DFT results

Formula, Case, Method, Remark, TS energy vs. gas-phase reactant [eV]
reaction Ru(dmpd)2* → Ru(CH₃C(CH)CHC(CH₂)CH₃)(dmpd)* + H* on Ru(0001) precovered with 3.8 NH per nm², "1.59 nm² cell, dmpd: 2,4-dimethylpentadienyl", rev-vdW-DF2, this method missed its lab check on clean surfaces' barriers; any barrier to entering the layer is left out, -0.56